Calculated properties

compound & space group & theory & remark & mixing energy relative to Ag$_{2}$CuSn$_{2}$ and Ag$_{2}$CuAl$_{2}$ in the I4/mmm structure [meV/atom] \\
\hline
monoclinic Sn$_{4}$Al$_{2}$Cu$_{3}$Ag$_{6}$ & C2/m & r²SCAN+D3(BJ) & doubtful: the cell and its end members may not have kept one structure & 43.03 \\